Calculated properties

compound & case & theory & remark & core-level Pd 3d5/2 binding energy (from the Fermi level, calibrated to one measured line) [eV] & core-level Pd 3d5/2 binding-energy shift (relative to the substrate's own line) [eV] \\
\hline
bare Pd(111) & surface Pd atom (bonded to 9 Pd, and to C of the adsorbate; 0.2 Å above the adsorbate-free surface's top heavy atom; one of 2 alike) beside reacted InMe3 (split into CH3In (on Pd) and 2 × CH3 (on Pd)), coverage 0.95 per nm² & PBEsol ΔSCF on r2SCAN+rVV10 geometries & its lab check passed, but had no case like this; other products may be lower & 335.74 & 0.65 \\